Simulation summary

| Compound | Symmetry | Method | Minimum optical phonon frequency ω_min at the Γ point (imaginary modes negative) [1/cm] |
|---|---|---|---|
| Nb3TaCN3 | R3m | MACE-MPA-0 (machine-learned potential) | 41.16 |
| SnZn2GeO6 | R3 | PET-OMAD-S (machine-learned potential) | 114.7 |